DFT results

Crystal; System; Method; Remark; Bond dissociation energy at 0 K [eV]
gas-phase dissociation Rh(hfac) → Rh + hfac; hfac: hexafluoroacetylacetonato; PBE0-D3(BJ)//ωB97X-D3(BJ); "not checked against measurements; a ground state's spin is unsure; an atom's spin-orbit lowering may be too small"; 3.65
gas-phase dissociation Ir(EtCp)(cod) → Ir(cod) + EtCp; cod: 1,5-cyclooctadiene; PBE0-D3(BJ)//ωB97X-D3(BJ); not checked against measurements; 4.96
loss of NH2 from SeBr(NH2) to give SeBr in the gas phase; -; B2GP-PLYP-D3(BJ)//ωB97X-D3(BJ); not checked against measurements; 2.48
removal of one chlorine atom from an isolated ZrCl2Br molecule to leave ZrClBr; -; r2SCAN-D4//ωB97X-D3(BJ); not checked against measurements; 5.28
the gas-phase dissociation CuCp(NCMe) → CuCp + MeCN; NCMe: acetonitrile; PBE0-D3(BJ)//ωB97X-D3(BJ); not checked against measurements; 1.57
gas-phase dissociation InCpMe2 → InCpMe + CH3; -; PBE0-D3(BJ)//ωB97X-D3(BJ); not checked against measurements; 2.43
loss of CO from Ni(CO)3(PF3) to give Ni(CO)2(PF3) in the gas phase; -; PBE0-D3(BJ)//ωB97X-D3(BJ); not checked against measurements; 1.28
removal of one fluorine atom from an isolated ZrFCl molecule to leave ZrCl; -; B2GP-PLYP-D3(BJ)//ωB97X-D3(BJ); "not checked against measurements; a ground state's spin is unsure"; 6.89
removal of one fluorine atom from an isolated CHF2CF2CH2F molecule to leave CHF2CF2CH2; parent molecule: 1,1,2,2,3-pentafluoropropane; CCSD(T)//ωB97X-D3(BJ); not checked against measurements; 4.66
gas-phase dissociation ZnMe(OEt) → Zn(OEt) + CH3; -; ωB97M-V//ωB97X-D3(BJ); not checked against measurements; 3.25
the gas-phase dissociation CHI3 → CHI2 + I; -; r2SCAN-D4//ωB97X-D3(BJ); not checked against measurements; 1.69
gas-phase dissociation RhCp(CO) → RhCp + CO; -; r2SCAN-D4//ωB97X-D3(BJ); "not checked against measurements; a ground state's spin is unsure"; 2.33
the gas-phase dissociation IrF(CO)3 → Ir(CO)3 + F; -; r2SCAN-D4//ωB97X-D3(BJ); not checked against measurements; 4.66
gas-phase dissociation dmbd → CH3C(CH2)C(CH)CH3 + H; parent molecule: 2,3-dimethyl-1,3-butadiene; B2GP-PLYP-D3(BJ)//ωB97X-D3(BJ); not checked against measurements; 4.72
the gas-phase dissociation ZnMe(NMe2) → Zn(NMe2) + CH3; -; B2GP-PLYP-D3(BJ)//ωB97X-D3(BJ); not checked against measurements; 3.16
gas-phase dissociation Cu(acac) → Cu + acac; acac: acetylacetonato; B2GP-PLYP-D3(BJ)//ωB97X-D3(BJ); not checked against measurements; 3.53
the gas-phase dissociation ZrFCl3 → ZrFCl2 + Cl; -; ωB97M-V//ωB97X-D3(BJ); not checked against measurements; 4.91
gas-phase dissociation V(O)Me3 → V(O)Me2 + CH3; -; PBE0-D3(BJ)//ωB97X-D3(BJ); not checked against measurements; 2.34
gas-phase dissociation ZnMe(NC4H8) → ZnMe + NC4H8; ligand: pyrrolidino; ωB97M-V//ωB97X-D3(BJ); not checked against measurements; 2.92
removal of one chlorine atom from an isolated ZrCl2Br2 molecule to leave ZrClBr2; -; CCSD(T)//ωB97X-D3(BJ); not checked against measurements; 4.87
removal of one fluorine atom from an isolated MoF3(NH2) molecule to leave MoF2(NH2); -; r2SCAN-D4//ωB97X-D3(BJ); not checked against measurements; 4.75
the gas-phase dissociation CHF2CHF → CHF2CF + H; parent molecule: 1,2,2-trifluoroethyl radical; CCSD(T)//ωB97X-D3(BJ); not checked against measurements; 4.02
removal of one chlorine atom from an isolated WHCl5 molecule to leave WHCl4; -; PBE0-D3(BJ)//ωB97X-D3(BJ); not checked against measurements; 2.25
the gas-phase dissociation NiF(acac) → Ni(acac) + F; acac: acetylacetonato; ωB97M-V//ωB97X-D3(BJ); not checked against measurements; 4.63
removal of one iodine atom from an isolated SiFCl2I molecule to leave SiFCl2; -; B2GP-PLYP-D3(BJ)//ωB97X-D3(BJ); not checked against measurements; 3.17
gas-phase dissociation ZrF4(OMe2) → ZrF3(OMe2) + F; -; r2SCAN-D4//ωB97X-D3(BJ); not checked against measurements; 6.76
removal of one chlorine atom from an isolated HfCl4(NH3) molecule to leave HfCl3(NH3); -; r2SCAN-D4//ωB97X-D3(BJ); not checked against measurements; 5.18
gas-phase dissociation HfMeCl → HfCl + CH3; -; B2GP-PLYP-D3(BJ)//ωB97X-D3(BJ); "not checked against measurements; spin-contaminated"; 3.06
gas-phase dissociation SiMe2(OH) → SiMe2 + OH; -; PBE0-D3(BJ)//ωB97X-D3(BJ); not checked against measurements; 4.36
the gas-phase dissociation Si(tBu)Cl3 → Si(tBu)Cl2 + Cl; -; ωB97M-V//ωB97X-D3(BJ); not checked against measurements; 4.88
gas-phase dissociation Hf(iPr)(OMe)3 → Hf(iPr)(OMe)2 + OCH3; -; B2GP-PLYP-D3(BJ)//ωB97X-D3(BJ); not checked against measurements; 5.49
gas-phase dissociation n-C3F7 → C3F6 + F; parent molecule: heptafluoropropyl radical; B2GP-PLYP-D3(BJ)//ωB97X-D3(BJ); not checked against measurements; 2.48